r²SCAN predicts that Zr2InC (space group R3m) has a crystal density of 6.974 g cm⁻³, a mean NN distance of 2.520 Å, a length of lattice vector a of 3.353 Å, a lattice parameter c of 22.69 Å and a mean distance between the carbon site and the 6 closest atoms of 2.300 Å. When Zr2InC (P63/mmc) is measured, the density is 7.1 g/cm³ (theoretical density from lattice parameters).

SevenNet-l3i5 (machine-learned potential) predicts that tetragonal GaCo₆Mo (space group P4/mmm, #123) has a formation energy per atom of -0.08 eV atom⁻¹.

r²SCAN predicts that MgCd2ZnTe4 (space group R3m) (remark: without LO-TO splitting) has a highest phonon wavenumber at q = 0 (without LO–TO splitting) of 269 cm-1.

DFT-LDA gives orthorhombic MoVSi₂ (space group Pmm2, #25) a density of states within about 0.2 eV of the Fermi energy of 0.677 states/eV per atom and an avg. Fermi velocity vF of 3.738 10⁵ m/s.